CoGeZr2 (space group P2_1/m) | MACE-MPA-0 (machine-learned potential) | lowest zone-centre optic mode frequency (negative when imaginary): 86.52 cm^-1
Ca2Ga3Ir4Sn (space group P-4m2) | TPSS | electronic density of states near the Fermi level (within about 0.4 eV): 0.413 states/eV per atom
(010)-oriented BrF3K2Pd surface (space group Amm2), 9.9 Å film | r2SCAN+D3(BJ) | surface energy σ: 0.47 J m-2
CoNi2Si4Ti2 (space group P-3m1), neutral Si antisite on the Ni site, 36-atom cell | DFT (r2SCAN) | average displacement of first-nearest-neighbor atoms away from the defect site: 0.124 Å | maximum displacement of a host atom from its unrelaxed position: 0.281 Å